Calculated properties

Compound & Symmetry & Method & ΔH_mix relative to Cu2ZnGeS4 (I-42m) and Cu2ZnSiS4 (I-42m) [meV atom⁻¹] \\
\hline
Zn2Cu4SiGeS8 & Amm2, no. 38 & HSE & 1.182 \\